DFT results

According to GGA-PBEsol, W2NbMo5 in C2/m has a Debye temperature (elastic) of 405.8 K. According to HSE, Li2BeSiTe4 in I-4 has an atomic volume of 27 Å3/atom. According to HSE, AuCsF6 in R-3m (+1% biaxial strain in (0001), no Poisson relaxation) has a nearest-neighbor distance averaged over all atoms of 2.065 angstrom, a distance from gold to the closest atom in its first coordination shell of 1.896 angstrom and a longest Au–neighbour distance in the first coordination sphere of 1.896 angstrom. According to HSE06+D3, Li2H6PtO6 in P-3 (-1.5% biaxial strain in the (0001) plane) has an atomic volume of 7 Å3/atom. According to Stillinger-Weber (force field), S3TeZn4 in P3m1 has a minimum optical phonon frequency ω_min at the Γ point (imaginary modes negative) of 55.18 cm^-1. According to r²SCAN, Ba2O6SeSr in Fm-3m has a formation energy per atom of -2.3 eV atom⁻¹. At the r²SCAN level, BiO6Ra2Sc in Fm-3m (remark: doubtful) shows a hole effective mass m_h* harmonically averaged over directions of 1.281 m_0. According to MS1, Pt5Zn in P4/mmm has an atomic volume of 15 Å3/atom. According to SCAN+rVV10, NiRe2O8 in P-3m1 (+2% biaxial strain in the (0001) plane) has a net magnetic moment μ of 0.2 μB/atom. According to r²SCAN, Cl5Cs4Tl in I4 (uniaxial [100] strain of -2.4%) has a cell parameter along the c axis of 6.970 angstrom, a mass density of 3.734 g/cm^3, a nearest-neighbor distance averaged over all atoms of 3.270 angstrom, a distance from thallium to the closest atom in its first coordination shell of 2.974 angstrom, a longest Tl–neighbour distance in the first coordination sphere of 3.289 angstrom and a mean lateral strain ε_lat of 0.689 %. According to HSE, AlO6Sr2V in Fm-3m has a calculated smallest direct gap of 2.754 eV, a Voigt–Reuss–Hill shear modulus of 124.7 GPa, a Hill Young's modulus E_H of 307.5 GPa, a Voigt-Reuss-Hill Poisson ratio ν_VRH of 0.233, a longitudinal wave velocity of the polycrystalline aggregate of 8.184 km/s and a transverse acoustic velocity v_T in polycrystalline form of 4.827 km/s. According to r²SCAN, C2KNaPd in P3m1 (remark: without LO-TO splitting) has a highest phonon wavenumber at q = 0 (without LO–TO splitting) of 1871 cm^-1. According to HSE12, LiNPdSr2 in P4/mmm has an atomic volume of 22 Å3/atom. According to LDA (VWN), Ba2SeTe in R-3m has a calculated smallest direct gap of 1.789 eV. At the GGA-PBEsol level, CoRu2W in P4/mmm shows a DOS within ~0.2 eV of E_F of 0.855 states/eV per atom, a mean Fermi velocity ⟨v_F⟩ of 4.040 10⁵ m/s, a Voigt–Reuss–Hill shear modulus of 174.6 GPa, a Hill Young's modulus E_H of 444.9 GPa, a C11 of 485.4 GPa and a C12 of 226.8 GPa. According to HISS, CdHfSc4 in P4/mmm has a DOS within ~0.2 eV of E_F of 0.918 states/eV per atom. At the GGA-PBEsol level, Na2HgBr3Cl in Amm2 (remark: doubtful) shows a hole effective mass m_h* harmonically averaged over directions of 1.411 m_0. At the HSE level, CdSb2Sr2 in Cmc21 (in the Sr2MgSb2 lattice) shows a calculated smallest direct gap of 1.232 eV. According to GGA-PBEsol, AlAuInSc in Pmmm (in the ScInGaAl lattice) has a minimum optical phonon frequency ω_min at the Γ point (imaginary modes negative) of 58.51 cm^-1. At the r²SCAN level, Au2Ir2Ni in R-3m shows a formation energy per atom of 0.2 eV atom⁻¹. According to r²SCAN, antiperovskite Mn3InN in Pm-3m has a net magnetic moment μ of 2.1 μB/atom. Experiment gives it a saturation moment per atom of 0.618 μB (perovskite, ferromagnetic, per Mn atom). At the SCAN level, CuTi2W in P4/mmm shows a DOS within ~0.2 eV of E_F of 0.923 states/eV per atom and a mean Fermi velocity ⟨v_F⟩ of 3.554 10⁵ m/s. At the GW (G₀W₀@PBE) level, half-Heusler YNiBi in F-43m (remark: doubtful: the step to a band edge, which was taken from another method's bands, may not hold here) shows a calculated E_g of 0.7 eV. At the mBEEF level, AlGa2In in R-3m shows a DOS within ~0.2 eV of E_F of 0.400 states/eV per atom and a mean Fermi velocity ⟨v_F⟩ of 12.03 10⁵ m/s.